Calculated properties

transition-state theory on HSE06-D3(BJ)//r2SCAN+rVV10 with a ωB97M-V cluster correction gives the reaction O-H* + InMe3 → O-InMe2* + CH4 (first ligand exchange) on dried amorphous SiO2, with strained, exposed Si and 1.4 free OH per nm² (simulation cell of area 1.45 nm²) (remark: r2SCAN+rVV10 missed its lab check on barriers; one patch of a glass that a learned potential made) a log10 of the reaction rate per free site (s⁻¹) from the gas phase at 1 Torr and 100 °C of 4.6, a log10 of the reaction rate per free site (s⁻¹) from the gas phase at 1 Torr and 200 °C of 3.7, a log10 of the reaction rate per free site (s⁻¹) from the gas phase at 1 Torr and 300 °C of 3.1 and a log10 of the reaction rate per free site (s⁻¹) from the gas phase at 1 Torr and 400 °C of 2.7.
transition-state theory on HSE06-D3(BJ)//r2SCAN+rVV10 with a ωB97M-V cluster correction gives the etch step (*Si)2(*SiH)Si(NH2) + HBr(g) → (*Si)2SiBr(NH2) + *SiH2 (HBr breaking the Si-Si dimer bond) on Si(100)-(2×1), with one NH2 and one H on each dimer, and every NH2 on the same side of the row (1.18 nm² cell) (remark: r2SCAN+rVV10 missed its lab check on barriers; a higher saddle may lie on the way) a log10 of the reaction rate per free site in s⁻¹ from the gas phase at 1 Torr and 250 °C of -3.3 and a log10 of the reaction rate per free site in s⁻¹ from the gas phase at 1 Torr and 600 °C of -0.7.
transition-state theory on r2SCAN+rVV10 predicts that the etch step F2(g) → F (on a further Ge) + F (on a further Si), with the surface's Ge-Si parted (the first reaction of F2 near the Si-Ge back bond of (*Ge)SiF3; once the site has reacted with 2 F2) on Si0.5Ge0.5(100)-(2×1), with one F on each dimer atom (near the site: one Ge atom starts bonded to Si at 2.36, Ge at 2.43, Ge at 2.44, Ge at 2.45 Å, 1.22 nm² cell) (remark: this method missed its lab check on barriers; another bond may react more easily; one random arrangement of the alloy; the saddle may be that of another motion) has a log10 of the reaction rate per free site (s⁻¹) from the gas at 1 Torr and 25 °C of 4.3, a log10 of the reaction rate per free site (s⁻¹) from the gas at 1 Torr and 250 °C of 3.9, a log10 of the reaction rate per free site (s⁻¹) from the gas at 1 Torr and 600 °C of 3.8, a log10 of the surface reaction rate constant in s⁻¹ at 25 °C, from the adsorbed state of 11.2 and a log10 of the surface reaction rate constant in s⁻¹ at 250 °C, from the adsorbed state of 11.5.
transition-state theory on rev-vdW-DF2//r2SCAN+rVV10 gives the reaction GeH4(g) → GeH3* + H* (dissociative adsorption; GeH3 goes to the In atom and H to the P atom) at two bonded surface atoms (bare In and bare P) on adsorbate-free InP(110) (surface supercell of 1.47 nm²) (remark: r2SCAN+rVV10 missed its lab check on barriers) a log10 of the reaction rate per free site in s⁻¹ from the gas at 1 Torr and 400 °C of -3.1, a log10 of the reaction rate per free site in s⁻¹ from the gas at 1 Torr and 550 °C of -1.8, a log10 of the reaction rate per free site in s⁻¹ from the gas at 1 Torr and 700 °C of -0.8, a log10 of the surface reaction rate constant in s⁻¹, starting from the adsorbed state, at 400 °C of 4.1, a log10 of the surface reaction rate constant in s⁻¹, starting from the adsorbed state, at 550 °C of 5.7 and a log10 of the surface reaction rate constant in s⁻¹, starting from the adsorbed state, at 700 °C of 6.8.
transition-state theory on HSE06-D3(BJ)//r2SCAN+rVV10 with a ωB97M-V cluster correction gives the etch step (*Ge)GeCl3 + HF(g) → *GeH + GeCl3F(g) (HF breaking the last Ge-Ge back bond) on Ge(111), with one H on each top Ge atom (1.25 nm² cell) (remark: r2SCAN+rVV10 missed its lab check on barriers) a log10 of the reaction rate per free site in s⁻¹ from the gas phase at 1 Torr and 25 °C of -35.1, a log10 of the reaction rate per free site in s⁻¹ from the gas phase at 1 Torr and 250 °C of -18.9, a log10 of the reaction rate per free site in s⁻¹ from the gas phase at 1 Torr and 600 °C of -10.2, a log10 k (k in s⁻¹, reaction from the adsorbed state, 25 °C) of -29.1 and a log10 k (k in s⁻¹, reaction from the adsorbed state, 250 °C) of -11.7.
transition-state theory on r2SCAN+rVV10 predicts that the reaction O-AlMeCl* + H2O → O-AlCl(OH)* + CH4 (co-reactant's ligand exchange; following O-H* + AlMe2Cl → O-AlMeCl* + CH4; the grafted Al is bonded to two O and one OH of the surface) on hydroxylated monoclinic HfO2(001), with 7.6 bridging OH per nm² (simulation cell of area 1.06 nm²) (remark: this method missed its lab check on barriers; the barrier may be largely the molecule's release from another site) has a log10 of the reaction rate per free site (s⁻¹) from the gas phase at 1 Torr and 300 °C of 2.8, a log10 of the reaction rate per free site (s⁻¹) from the gas phase at 1 Torr and 400 °C of 2.7, a base-10 logarithm of the forward reaction rate constant (s⁻¹) from the adsorbed complex at 100 °C of 0.0, a base-10 logarithm of the forward reaction rate constant (s⁻¹) from the adsorbed complex at 200 °C of 2.7, a base-10 logarithm of the forward reaction rate constant (s⁻¹) from the adsorbed complex at 300 °C of 4.5 and a base-10 logarithm of the forward reaction rate constant (s⁻¹) from the adsorbed complex at 400 °C of 5.7.
transition-state theory on RPBE//r2SCAN+rVV10 predicts that the reaction C2H4(g) → C2H4* (addition to dangling bonds; one C atom bonds to the bare site) at a bare C atom on otherwise H-covered diamond(110) (a neighbouring C bears H, 1.07 nm² cell) (remark: r2SCAN+rVV10 missed its lab check on barriers) has a log10 of the reaction rate per free site in s⁻¹ from the gas at 1 Torr and 700 °C of -3.9, a log10 of the reaction rate per free site in s⁻¹ from the gas at 1 Torr and 900 °C of -2.8 and a log10 of the reaction rate per free site in s⁻¹ from the gas at 1 Torr and 1100 °C of -2.1.
transition-state theory on rev-vdW-DF2//r2SCAN+rVV10 gives the etch step (*N)2(*NH)SiF + HF(g) → (*N)(*NH)SiF2 + *NH (HF breaking the Si-N back bond (to *N)) on β-Si3N4(0001) at surface densities of 6.0 F nm⁻² and 6.0 NH nm⁻² (in-plane cell area of 1.50 nm²) (remark: r2SCAN+rVV10 missed its lab check on barriers) a log10 of the reaction rate per free site in s⁻¹ from the gas phase at 1 Torr and 25 °C of -12.5, a log10 of the reaction rate per free site in s⁻¹ from the gas phase at 1 Torr and 250 °C of -6.3, a log10 of the reaction rate per free site in s⁻¹ from the gas phase at 1 Torr and 600 °C of -2.9 and a log10 k (k in s⁻¹, reaction from the adsorbed state, 25 °C) of -5.6.